Crystal & Symmetry & Functional & Result \\
\hline
K4B2O5 & C2/c & DFT (r2SCAN) & mean atoms-in-molecules (AIM) basin volume for K 18.9 Å3; mean atoms-in-molecules (AIM) basin volume for B 1.8 Å3; mean atoms-in-molecules (AIM) basin volume for O 17.7 Å3 \\
KHgICl2 & P21/m & r²SCAN+rVV10 & mean atoms-in-molecules (AIM) basin volume for K 22.7 Å3; mean atoms-in-molecules (AIM) basin volume for Hg 24.9 Å3; mean atoms-in-molecules (AIM) basin volume for I 55.4 Å3; mean atoms-in-molecules (AIM) basin volume for Cl 31.7 Å3 \\
CrTiO3 & P1 & r²SCAN+U & mean atoms-in-molecules (AIM) basin volume for Cr 7.8 Å3; mean atoms-in-molecules (AIM) basin volume for Ti 8.1 Å3; mean atoms-in-molecules (AIM) basin volume for O 11.8 Å3 \\
Ca6Ni2Bi & Immm & DFT (r2SCAN) & mean atoms-in-molecules (AIM) basin volume for Ca 18.2 Å3; mean atoms-in-molecules (AIM) basin volume for Ni 35.5 Å3; mean atoms-in-molecules (AIM) basin volume for Bi 60.9 Å3 \\
Bi4Te3 & R-3m & r²SCAN+rVV10 & mean atoms-in-molecules (AIM) basin volume for Bi 31.7 Å3; mean atoms-in-molecules (AIM) basin volume for Te 39.6 Å3 \\
Ti3Nb3Ge4 & Amm2 & DFT (r2SCAN) & mean atoms-in-molecules (AIM) basin volume for Ti 11.0 Å3; mean atoms-in-molecules (AIM) basin volume for Nb 17.4 Å3; mean atoms-in-molecules (AIM) basin volume for Ge 19.5 Å3 \\
Mg11Ni4Ga9 & Cmmm & DFT (r2SCAN) & mean atoms-in-molecules (AIM) basin volume for Mg 6.5 Å3; mean atoms-in-molecules (AIM) basin volume for Ni 22.8 Å3; mean atoms-in-molecules (AIM) basin volume for Ga 27.4 Å3 \\
Y2Pt3ZnGe4 & P-4m2 & DFT (r2SCAN) & mean atoms-in-molecules (AIM) basin volume for Y 15.7 Å3; mean atoms-in-molecules (AIM) basin volume for Pt 23.9 Å3; mean atoms-in-molecules (AIM) basin volume for Zn 13.8 Å3; mean atoms-in-molecules (AIM) basin volume for Ge 16.6 Å3 \\
RbAsP2O8 & P-3 & DFT (r2SCAN) & mean atoms-in-molecules (AIM) basin volume for Rb 27.3 Å3; mean atoms-in-molecules (AIM) basin volume for As 5.5 Å3; mean atoms-in-molecules (AIM) basin volume for P 2.8 Å3; mean atoms-in-molecules (AIM) basin volume for O 15.0 Å3 \\
Ag5Au7 & C2/m & DFT (r2SCAN) & mean atoms-in-molecules (AIM) basin volume for Ag 15.8 Å3; mean atoms-in-molecules (AIM) basin volume for Au 18.6 Å3 \\
Sr2MnZn3Ge4 & P-4m2 & DFT (r2SCAN) & mean atoms-in-molecules (AIM) basin volume for Sr 18.9 Å3; mean atoms-in-molecules (AIM) basin volume for Mn 15.8 Å3; mean atoms-in-molecules (AIM) basin volume for Zn 16.8 Å3; mean atoms-in-molecules (AIM) basin volume for Ge 24.9 Å3 \\
Sn2SeS & Pmc21 & r²SCAN+rVV10 & mean atoms-in-molecules (AIM) basin volume for Sn 23.5 Å3; mean atoms-in-molecules (AIM) basin volume for Se 29.4 Å3; mean atoms-in-molecules (AIM) basin volume for S 27.3 Å3 \\
BiSAt & P21/m & r²SCAN+rVV10 & mean atoms-in-molecules (AIM) basin volume for Bi 24.5 Å3; mean atoms-in-molecules (AIM) basin volume for S 33.2 Å3; mean atoms-in-molecules (AIM) basin volume for At 49.3 Å3 \\
Ba7Ca2Mn3Cr2O20 & C2/m & r²SCAN+U & mean atoms-in-molecules (AIM) basin volume for Ba 23.3 Å3; mean atoms-in-molecules (AIM) basin volume for Ca 11.1 Å3; mean atoms-in-molecules (AIM) basin volume for Mn 6.6 Å3; mean atoms-in-molecules (AIM) basin volume for Cr 7.6 Å3; mean atoms-in-molecules (AIM) basin volume for O 14.2 Å3 \\
Ba5AgGa2 & I4/mcm & DFT (r2SCAN) & mean atoms-in-molecules (AIM) basin volume for Ba 37.8 Å3; mean atoms-in-molecules (AIM) basin volume for Ag 54.4 Å3; mean atoms-in-molecules (AIM) basin volume for Ga 40.5 Å3 \\
Y3GeOS & P21/m & DFT (r2SCAN) & mean atoms-in-molecules (AIM) basin volume for Y 17.6 Å3; mean atoms-in-molecules (AIM) basin volume for Ge 39.2 Å3; mean atoms-in-molecules (AIM) basin volume for O 13.7 Å3; mean atoms-in-molecules (AIM) basin volume for S 29.4 Å3 \\
Fr4Sr3F10 & I4/mmm & DFT (r2SCAN) & mean atoms-in-molecules (AIM) basin volume for Fr 40.7 Å3; mean atoms-in-molecules (AIM) basin volume for Sr 16.4 Å3; mean atoms-in-molecules (AIM) basin volume for F 17.9 Å3 \\
C15H5BBr2Cl4F2N2O & P-1 & r²SCAN+rVV10 & mean atoms-in-molecules (AIM) basin volume for Cl 29.2 Å3; mean atoms-in-molecules (AIM) basin volume for F 16.0 Å3 \\
Pb2Br3Cl & P3m1 & r²SCAN+rVV10 & mean atoms-in-molecules (AIM) basin volume for Pb 25.3 Å3; mean atoms-in-molecules (AIM) basin volume for Br 39.3 Å3; mean atoms-in-molecules (AIM) basin volume for Cl 33.2 Å3 \\
VCrFeAl & F-43m & DFT (r2SCAN) & mean atoms-in-molecules (AIM) basin volume for V 10.6 Å3; mean atoms-in-molecules (AIM) basin volume for Cr 13.9 Å3; mean atoms-in-molecules (AIM) basin volume for Fe 17.3 Å3; mean atoms-in-molecules (AIM) basin volume for Al 8.0 Å3 \\
AlVO4 & C2/m & DFT (r2SCAN) & mean atoms-in-molecules (AIM) basin volume for Al 3.1 Å3; mean atoms-in-molecules (AIM) basin volume for V 6.6 Å3; mean atoms-in-molecules (AIM) basin volume for O 13.4 Å3 \\
SrIrSb & C2/m & r²SCAN+rVV10 & mean atoms-in-molecules (AIM) basin volume for Sr 19.7 Å3; mean atoms-in-molecules (AIM) basin volume for Ir 27.1 Å3; mean atoms-in-molecules (AIM) basin volume for Sb 31.3 Å3 \\
La2MnN3 & Immm & DFT (r2SCAN) & mean atoms-in-molecules (AIM) basin volume for La 18.8 Å3; mean atoms-in-molecules (AIM) basin volume for Mn 11.6 Å3; mean atoms-in-molecules (AIM) basin volume for N 14.1 Å3 \\
CaRu2Sb3 & Cmcm & DFT (r2SCAN) & mean atoms-in-molecules (AIM) basin volume for Ca 13.9 Å3; mean atoms-in-molecules (AIM) basin volume for Ru 18.9 Å3; mean atoms-in-molecules (AIM) basin volume for Sb 26.0 Å3 \\